Simulation summary

With DFT-HSE06, we obtain for AlGaPN in I-4m2 (remark: doubtful: the cell and its end members may not have kept one structure) a mixing enthalpy with respect to P4/mmm Ga2PN and P4/mmm Al2PN of 11.99 meV/atom.